Simulation summary

Q: What does DFT-HSE06 give for Bi3TiNbO9 (P21)?
A: The theoretical least direct gap is 4.06 eV.
As measured, Bi3TiNbO9 (Cmc21) has a band gap of 3.1 eV (undoped).

Task: estimate the DFT-HSE06 result for Ba3In2P4 (C2/c).
Answer: theoretical least direct gap 1.84 eV, density 4.68 g/cm³ and energy above competing phases -26 meV/atom

Task: estimate the DFT-HSE06 result for Li2PbGeS4 (I-42m).
Answer: theoretical least direct gap 3.10 eV

Q: What does DFT-HSE06 give for AgCd2AlS4 (I-42m)?
A: The theoretical least direct gap is 2.50 eV.

Task: estimate the DFT-HSE06 result for stannite CuZn2GaSe4 (I-42m).
Answer: theoretical least direct gap 1.76 eV, density 5.31 g/cm³ and energy above competing phases 3 meV/atom

Q: What does r2SCAN+U give for MgV2O5 (Cmcm)?
A: The theoretical least direct gap is 2.28 eV.

Q: What does DFT-HSE06 give for Cs2AgTaTe4 (Fddd)?
A: The theoretical least direct gap is 2.34 eV.

Q: What does r2SCANh give for AgAlGeSe4 (I-4)?
A: The theoretical least direct gap is 2.59 eV, the theoretical band gap with spin-orbit coupling is 2.41 eV, the density is 4.89 g/cm³ and the energy above competing phases is 2 meV/atom.
In the lab, AgAlGeSe4 (phase not stated) shows an optical gap of 2.02 eV (298 K).

Q: What does DFT-HSE06 give for CaGe2O5 (Cmce)?
A: The theoretical least direct gap is 4.30 eV and the theoretical band gap with spin-orbit coupling is 4.30 eV.

Task: estimate the DFT-HSE06 result for alpha-PbO2-type calcium chloride.
Answer: theoretical least direct gap 7.11 eV
Experiment gives CaCl2 (Pnnm) a band gap of 10.5 eV (single crystal, XPS and quantum yield).

Q: What does DFT-r2SCAN give for ZnGaSnSb3 (I-42d)?
A: The theoretical least direct gap is 0.18 eV.

Task: estimate the DFT-HSE06 result for KCrSnS4 (Pm).
Answer: theoretical least direct gap 2.36 eV

Q: What does DFT-HSE06 give for Mg3TeSe2 (Cmc21)?
A: The theoretical least direct gap is 3.44 eV.

Q: What does DFT-HSE06 give for antifluorite dipotassium sulfide?
A: The theoretical least direct gap is 3.57 eV.

Q: What does DFT-HSE06 give for elpasolite K2NaScF6?
A: The theoretical least direct gap is 9.32 eV.

Task: estimate the DFT-HSE06 result for CuBSeS (Cc).
Answer: theoretical least direct gap 2.36 eV